DFT results

Compound & Space group & Case & Functional & Work function [eV] \\
\hline
Al$_2$BP$_2$As & I-4m2, #119 & (100)-oriented surface, 7.3 Å thick & GGA-PBEsol & 4.89 \\